DFT results

PdCN2 in P63/mmc by PBEsol -> average volume per atom 11 Å³/atom
LaAgSbF in P4/nmm by PBEsol+D3(BJ) -> D(E) averaged from about 0.2 eV below to about 0.2 eV above EF 0.037 states/eV per atom